crystal	space group	functional	result
tetragonal SnGa₃Ba	I4mm, #107	r²SCAN	formation energy -0.5 eV per atom
trigonal ordered Zn₀.₅Hg₀.₅Te	P3m1, #156	r2SCAN+SOC	volume 32 Å³ per atom